Computed values

We ran DFT (PBE) on a two-dimensional (2D) nanosheet of TiBr3 and found that its lattice parameter a is 6.490 Å.

When tetragonal MoCrAl (space group I4mm, No. 107) is calculated with DFT (PBEsol), the lattice parameter a is 3.067 Å and the unit-cell parameter c is 8.797 Å.

We ran DFT (PBE) on Mo substituting for Nb in TaNbC2 (space group R-3m) (1 in 7) and found that its lattice parameter a is 3.164 Å, its unit-cell parameter c is 15.49 Å, its average nearest-neighbor distance at the 6-coordinate dopant site is 2.253 Å and its lattice volume change on a per-atom basis is -0.514 %.

We ran DFT (PBEsol) on Sb on the Te site (site 3 of 3) in monoclinic Mg2Zn2SeTe3 (space group Pm, No. 6) (+2% biaxial strain in the (001) plane ({0001} of the parent hexagonal lattice), 1 in 12 substituted) and found that its lattice parameter a is 7.520 Å, its unit-cell edge length b is 4.413 Å, its unit-cell parameter c is 7.618 Å, its average nearest-neighbor distance at the 4-coordinate dopant site is 2.717 Å and its lattice volume change on a per-atom basis is 0.359 %.

We ran DFT (PBE) on substitutional Zn in tetragonal Ni (space group I4/mmm, No. 139) (biaxial ε_∥ = +1.5% on (001), 3.7% Zn) and found that its lattice parameter a is 2.525 Å, its unit-cell parameter c is 3.472 Å, its average nearest-neighbor distance at the 12-coordinate dopant site is 2.516 Å and its lattice volume change on a per-atom basis is 0.560 %.

We ran PBE+D3(BJ) on monoclinic BiSb3Se4Te2 (space group Pm, No. 6) and found that its lattice parameter a is 7.168 Å, its unit-cell edge length b is 4.128 Å, its unit-cell parameter c is 9.876 Å, its mass density is 6.706 g cm⁻³, its mean nearest-neighbour distance is 2.852 Å and its angle between the a and c axes of the conventional cell is 103.9 degrees.

When tetragonal Ti2NbN3 (space group I4/mmm, No. 139) is calculated with DFT (PBEsol), the lattice parameter a is 3.024 Å, the unit-cell parameter c is 12.79 Å, the mass density is 6.553 g cm⁻³, the mean nearest-neighbour distance is 2.097 Å and the shortest nearest-neighbor distance is 2.077 Å.

When S on the N site (next to 3 Si) in hexagonal ordered Sn1.5Si1.5N4 (space group P-6, No. 174) (1/16 substitution) is calculated with r2SCAN meta-GGA, the lattice parameter a is 8.491 Å, the unit-cell parameter c is 3.137 Å, the average nearest-neighbor distance at the 3-coordinate dopant site is 2.162 Å and the lattice volume change on a per-atom basis is 6.507 %.

When C on the N site (next to 4 Nb and 2 Ta) in orthorhombic ordered Ta0.5Nb0.5N (space group Pmm2, No. 25) (1/16 substitution) is calculated with DFT (PBEsol), the lattice parameter a is 2.862 Å, the unit-cell edge length b is 2.935 Å, the unit-cell parameter c is 5.087 Å, the average nearest-neighbor distance at the 6-coordinate dopant site is 2.215 Å and the lattice volume change on a per-atom basis is 0.268 %.

When CdHgZnTe3 (space group Imm2) is calculated with r2SCAN meta-GGA, the lattice parameter a is 4.522 Å, the unit-cell edge length b is 4.530 Å, the unit-cell parameter c is 19.34 Å, the mass density is 6.383 g cm⁻³, the mean nearest-neighbour distance is 2.752 Å and the shortest nearest-neighbor distance is 2.678 Å.

We ran DFT (PBEsol) on HfNb2CN2 (space group P-3m1) and found that its lattice parameter a is 3.143 Å and its unit-cell parameter c is 7.706 Å.

When As substituting for Se in ThOSe (space group P4/nmm) (1 in 8) is calculated with r2SCAN meta-GGA, the lattice parameter a is 4.033 Å, the unit-cell parameter c is 7.121 Å, the average nearest-neighbor distance at the 13-coordinate dopant site is 3.260 Å and the lattice volume change on a per-atom basis is 0.444 %.